First-principles data

formula; symmetry; system; functional; remark; result; experiment
TiSe2; -; 2D sheet; GGA-PBEsol; -; softest optical mode frequency at q = 0 (negative if unstable) 136.4 cm⁻¹; -
Al4PSb3; P-4m2; -; GGA-PBEsol; -; softest optical mode frequency at q = 0 (negative if unstable) 54.16 cm⁻¹; -
ordered In0.5Al0.5As0.5Sb0.5; Pmm2, no. 25; -; PW91; -; softest optical mode frequency at q = 0 (negative if unstable) 55.73 cm⁻¹; -
fluorite-type Al2Cu; -; biaxial ε∥ = -1%, (001) plane; GGA-PBEsol; -; softest optical mode frequency at q = 0 (negative if unstable) 272.9 cm⁻¹; -
hydrophilite (CaCl2); -; biaxial ε∥ = +1.2%, (010) plane; GGA-PBE; doubtful: the cell may not be fully relaxed; "softest optical mode frequency at q = 0 (negative if unstable) 19.06 cm⁻¹; mean high-frequency relative permittivity 2.732; direction-averaged n(0) 1.653"; unstrained CaCl2 (Pnnm): refractive index 1.52 (at 589 nm, 298 K)
ordered AlTe0.5Se0.25S0.25; P3m1, no. 156; under an applied pressure of 2 GPa; r²SCAN+D4; -; softest optical mode frequency at q = 0 (negative if unstable) 28.94 cm⁻¹; -
GeSi5N8; R-3m; -; GGA-PBEsol; -; "softest optical mode frequency at q = 0 (negative if unstable) 219.6 cm⁻¹; mean high-frequency relative permittivity 5.551; direction-averaged n(0) 2.356; extraordinary minus ordinary refractive index 0.025"; -
elpasolite Cs2LiLuCl6; -; -; GGA-PBE; -; softest optical mode frequency at q = 0 (negative if unstable) 46.43 cm⁻¹; -
InPb2VO6; Amm2, no. 38; -; PET-MAD-S 1.6 (machine-learned potential); -; softest optical mode frequency at q = 0 (negative if unstable) 50.08 cm⁻¹; -
TaCo2Al; P4/mmm, no. 123; -; GGA-PBEsol; -; softest optical mode frequency at q = 0 (negative if unstable) 144.1 cm⁻¹; -
1H-CaAlSi; P-6m2, no. 187; biaxial ε∥ = +0.5%, (0001) plane; r²SCAN; -; softest optical mode frequency at q = 0 (negative if unstable) 119.3 cm⁻¹; -
BiTaSe4; Cmmm, no. 65; -; MACE-MPA-0 (machine-learned potential); -; softest optical mode frequency at q = 0 (negative if unstable) -59.80 cm⁻¹; -
TiIrO4; Cmmm; -; MACE-MPA-0 (machine-learned potential); -; softest optical mode frequency at q = 0 (negative if unstable) -174.4 cm⁻¹; -
3C-SiC; F-43m; +2% biaxial strain in the (001) plane, other dimensions held; GGA-PBEsol; -; "softest optical mode frequency at q = 0 (negative if unstable) 750.2 cm⁻¹; mean high-frequency relative permittivity 7.191; direction-averaged n(0) 2.682; extraordinary minus ordinary refractive index -0.017"; "unstrained SiC (3C, F-43m): electronic permittivity 6.52 (index squared extrapolated to zero photon energy, refractive index extrapolation), refractive index 2.64 (at 620 nm, 293 K); unstrained SiC (hexagonal (synthetic moissanite), P63mc): size of the birefringence 0.043 (single crystal, at 589 nm)"
zinc-blende AlP; -; biaxial ε∥ = +1.5%, (001) plane; RPBE; -; "softest optical mode frequency at q = 0 (negative if unstable) 410.4 cm⁻¹; mean high-frequency relative permittivity 8.051; direction-averaged n(0) 2.837; extraordinary minus ordinary refractive index -0.026"; unstrained AlP (F-43m): electronic permittivity 7.54, refractive index 3.03 (near the band gap wavelength)
ordered Zr0.5Ti0.5O2; P-4m2, no. 115; under an applied pressure of 6 GPa; PET-MAD-S 1.6 (machine-learned potential); -; softest optical mode frequency at q = 0 (negative if unstable) -157.3 cm⁻¹; -
ordered In0.5Al0.5P0.5Sb0.375As0.125; R3m, no. 160; -; PET-MAD-S 1.6 (machine-learned potential); -; softest optical mode frequency at q = 0 (negative if unstable) 41.40 cm⁻¹; -
La2TiFeO6; P4/mmm, no. 123; -; PET-OMat-S (machine-learned potential); -; softest optical mode frequency at q = 0 (negative if unstable) -74.47 cm⁻¹; -
PbSnO2; P4mm, no. 99; +2% uniaxial deformation along [001]; SevenNet-l3i5+D3(BJ) (machine-learned potential); -; softest optical mode frequency at q = 0 (negative if unstable) 94.04 cm⁻¹; -
ReSSe; R3m; -; PBE+D3(BJ); -; softest optical mode frequency at q = 0 (negative if unstable) 155.9 cm⁻¹; -
Mn3Co5; Im-3m, no. 229; -; PET-OMat-S (machine-learned potential); -; softest optical mode frequency at q = 0 (negative if unstable) 158.3 cm⁻¹; -
ordered HgS0.5Se0.5; P3m1, no. 156; -; PET-OMat-S (machine-learned potential); -; softest optical mode frequency at q = 0 (negative if unstable) 23.89 cm⁻¹; -
TiNbMo2; C2/m; +3% shear strain between [001] and [010]; GGA-PBE; -; softest optical mode frequency at q = 0 (negative if unstable) 158.9 cm⁻¹; -
CaZnO2; P-4m2; +0.75% biaxial strain in the (001) plane; rigid-ion Morse (force field); doubtful: it relaxed to a cell whose proportions differ from the given one's by over 8%; softest optical mode frequency at q = 0 (negative if unstable) 159.5 cm⁻¹; -